Simulation summary

the reaction BH3* → BH2* + H* on Mo(110) precovered with 1.7 (CH3)3CN per nm² (1.75 nm² cell) was studied in harmonic transition-state theory on RPBE//rev-vdW-DF2 (remark: any barrier to entering the layer is left out), where its log10 of the reactive sticking coefficient at 300 °C, neglecting site blocking by the layer equals 0.0.